{"formula": "RbCaSb", "sg": "P4/nmm, No. 129", "xc": "r²SCAN + spin-orbit coupling", "spin-orbit-induced spin splitting in the valence band [meV]": 0.00, "VB spin-splitting coefficient α [eV Å]": 0.00, "conduction-band spin splitting Δ_c [meV]": 0.00, "CB spin-splitting coefficient α [eV Å]": 0.00}
{"formula": "Na3NbS4", "sg": "Fdd2", "xc": "r²SCAN + spin-orbit coupling", "spin-orbit-induced spin splitting in the valence band [meV]": 2, "conduction-band spin splitting Δ_c [meV]": 0.00}
{"formula": "Y4N2Te2S", "sg": "C2/m, No. 12", "xc": "r²SCAN + spin-orbit coupling", "spin-orbit-induced spin splitting in the valence band [meV]": 0.00, "VB spin-splitting coefficient α [eV Å]": 0.00, "conduction-band spin splitting Δ_c [meV]": 0.00, "CB spin-splitting coefficient α [eV Å]": 0.00}
{"formula": "NbS2I2", "sg": "C2/m, No. 12", "xc": "r²SCAN + spin-orbit coupling", "spin-orbit-induced spin splitting in the valence band [meV]": 0.00, "VB spin-splitting coefficient α [eV Å]": 0.00, "conduction-band spin splitting Δ_c [meV]": 0.00, "CB spin-splitting coefficient α [eV Å]": 0.00}
{"formula": "MgSb2O2(PO4)2", "sg": "P1", "xc": "r²SCAN + spin-orbit coupling", "spin-orbit-induced spin splitting in the valence band [meV]": 5, "conduction-band spin splitting Δ_c [meV]": 0.00, "CB spin-splitting coefficient α [eV Å]": 0.10}
{"formula": "Cs2Ba(SeO3)2", "sg": "R-3m, No. 166", "xc": "r²SCAN + spin-orbit coupling", "spin-orbit-induced spin splitting in the valence band [meV]": 0.00, "VB spin-splitting coefficient α [eV Å]": 0.00, "conduction-band spin splitting Δ_c [meV]": 0.00, "CB spin-splitting coefficient α [eV Å]": 0.00}
{"formula": "alpha-In(IO3)3", "xc": "r²SCAN + spin-orbit coupling", "spin-orbit-induced spin splitting in the valence band [meV]": 2, "conduction-band spin splitting Δ_c [meV]": 7, "CB spin-splitting coefficient α [eV Å]": 0.17}
{"formula": "TlPdPaS3", "sg": "Cmcm, No. 63", "xc": "r²SCAN + spin-orbit coupling", "spin-orbit-induced spin splitting in the valence band [meV]": 0.00, "VB spin-splitting coefficient α [eV Å]": 0.00, "conduction-band spin splitting Δ_c [meV]": 0.00, "CB spin-splitting coefficient α [eV Å]": 0.00}
{"formula": "C13H15O4P", "sg": "P21, No. 4", "xc": "r²SCAN + spin-orbit coupling", "spin-orbit-induced spin splitting in the valence band [meV]": 0.00, "conduction-band spin splitting Δ_c [meV]": 0.00}
{"formula": "Bi2CdO6", "sg": "P321, No. 150", "xc": "r²SCAN + spin-orbit coupling", "spin-orbit-induced spin splitting in the valence band [meV]": 18, "conduction-band spin splitting Δ_c [meV]": 0.00}
{"formula": "CH6BeBr3P", "sg": "Pc", "xc": "r²SCAN + spin-orbit coupling", "spin-orbit-induced spin splitting in the valence band [meV]": 19, "VB spin-splitting coefficient α [eV Å]": 0.09, "conduction-band spin splitting Δ_c [meV]": 0.00}
{"formula": "AgBO2", "sg": "C2/m, No. 12", "xc": "r²SCAN + spin-orbit coupling", "spin-orbit-induced spin splitting in the valence band [meV]": 0.00, "VB spin-splitting coefficient α [eV Å]": 0.00, "conduction-band spin splitting Δ_c [meV]": 0.00, "CB spin-splitting coefficient α [eV Å]": 0.00}